compound & system & theory & remark & result \\
\hline
methylated amorphous SiO₂ with 2.8 Si-CH₃/nm² and 1.4 OH/nm² (model of SiOCH) & reaction O-H* + Ru(C6H6)(chd) → O-Ru(C6H6)(chd·H)* (Ru(C6H6)(chd) = (benzene)(1,3-cyclohexadiene)ruthenium) at a full inhibitor layer of (dimethylamino)trimethylsilane (bound by SiMe3(NMe2) + H* → SiC3H9* + C2H7N; 0.7 per nm²), 1.45 nm² cell, gas at 10 Pa & transition-state theory on rev-vdW-DF2//r2SCAN+rVV10 & not checked against measurements; one patch of a glass that a learned potential made; the slab may have a lower form; with estimated vibrations & Arrhenius activation energy of the reaction from the adsorbed state (250 °C) 1.67 eV; log10 of the rate constant of the reaction from the adsorbed state in s⁻¹ (250 °C) -4.6; log10 of the reverse rate constant in s⁻¹ (250 °C) 3.3; log10 of the forward rate per site in s⁻¹, ignoring the reverse reaction (250 °C) -13.9 \\
a-HfO₂ slab with 6.7 surface OH per nm² & reaction OH* + aniline → NHPh* + H2O, 1.19 nm² cell, gas at 10 Pa & transition-state theory on rev-vdW-DF2//r2SCAN+rVV10 & this method missed its lab check on sticking probabilities; one patch of a glass that a learned potential made & Arrhenius activation energy of the reaction from the adsorbed state (250 °C) 0.88 eV; log10 of the rate constant of the reaction from the adsorbed state in s⁻¹ (250 °C) 4.7; log10 of the reaction probability per collision (250 °C) -5.0 \\
bare Ru(0001) & reaction Ru(chd)(CO)3 → Ru(chd)(CO)2* + CO* (Ru(chd)(CO)3 = tricarbonyl(1,3-cyclohexadiene)ruthenium) at a full inhibitor layer of aniline (bound by aniline → C6H6N* + ½ H2; 1.9 per nm²), less one molecule per cell,, 1.57 nm² cell, gas at 10 Pa & transition-state theory on rev-vdW-DF2//r2SCAN+rVV10 & not checked against measurements; with estimated vibrations & Arrhenius activation energy of the reaction from the adsorbed state (250 °C) 0.12 eV; log10 of the rate constant of the reaction from the adsorbed state in s⁻¹ (250 °C) 12.0; log10 of the reverse rate constant in s⁻¹ (250 °C) 6.9; log10 of the reaction probability per collision (250 °C) 0.0 \\
bare TiN(100) & reaction SiH2I2 → SiH2I* + I* at a full inhibitor layer of aniline (bound by aniline → C6H6N* + ½ H2; 4.5 per nm²), 1.78 nm² cell, gas at 10 Pa & transition-state theory on rev-vdW-DF2//r2SCAN+rVV10 & not checked against measurements; from a constrained structure, not a true saddle; the top may be a constrained point on the way into the layer; with estimated vibrations & Arrhenius activation energy of the reaction from the adsorbed state (400 °C) 1.25 eV; log10 of the rate constant of the reaction from the adsorbed state in s⁻¹ (400 °C) 4.0; log10 of the reverse rate constant in s⁻¹ (400 °C) 9.8; log10 of the forward rate per site in s⁻¹, ignoring the reverse reaction (400 °C) -7.4 \\
clean (110) surface of tungsten & reaction Hf(NMe2)4 → C8H23HfN4* + H* (by C-H scission; Hf(NMe2)4 = tetrakis(dimethylamido)hafnium) at a full inhibitor layer of benzenethiol (bound by PhSH → C6H5* + S* + ½ H2; 2.0 per nm²), less one molecule per cell,, 1.48 nm² cell, gas at 10 Pa & transition-state theory on optB88-vdW//r2SCAN+rVV10 & not checked against measurements; with estimated vibrations & Arrhenius activation energy of the reaction from the adsorbed state (250 °C) 0.61 eV; log10 of the rate constant of the reaction from the adsorbed state in s⁻¹ (250 °C) 7.2; log10 of the reverse rate constant in s⁻¹ (250 °C) 2.9; log10 of the reaction probability per collision (250 °C) -2.1 \\
β-Si3N4(0001) with 6.0 OH and 6.0 NH per nm² & reaction O-H* + Mo(MeCp)(CO)2(NO) → O-Mo(CO)2(NO)* + MeCpH (Mo(MeCp)(CO)2(NO) = dicarbonyl(methylcyclopentadienyl)(nitrosyl)molybdenum), 1.50 nm² cell, gas at 10 Pa & transition-state theory on r2SCAN+rVV10 & this method missed its lab check on sticking probabilities; a higher saddle may lie on the way; an unconfirmed saddle; the slab has a lower form & Arrhenius activation energy of the reaction from the adsorbed state (250 °C) 1.44 eV; log10 of the prefactor of the reaction from the adsorbed state in s⁻¹ (250 °C) 12.1; log10 of the rate constant of the reaction from the adsorbed state in s⁻¹ (250 °C) -1.8; log10 of the reaction probability per collision (250 °C) -12.8 \\
amorphous Al2O3 with 7.2 OH per nm² & reaction [C2H5O]* + Ru(tmm)(CO)3 → [C2H5O]Ru(tmm)(CO)2* + CO (Ru(tmm)(CO)3 = tricarbonyl(trimethylenemethane)ruthenium) at a full inhibitor layer of ethanol (bound by EtOH + OH* → C2H5O* + H2O; 5.4 per nm²), less one molecule per cell,, 1.11 nm² cell, gas at 10 Pa & transition-state theory on r2SCAN+rVV10 & not checked against measurements; a spectator ligand has slipped on or left its metal; from a constrained structure, not a true saddle; one patch of a glass that a learned potential made; the slab has a lower form; the true top may be higher; with estimated vibrations & Arrhenius activation energy of the reaction from the adsorbed state (250 °C) 2.39 eV; log10 of the prefactor of the reaction from the adsorbed state in s⁻¹ (250 °C) 13.1; log10 of the rate constant of the reaction from the adsorbed state in s⁻¹ (250 °C) -9.9; log10 of the reaction probability per collision (250 °C) -21.3 \\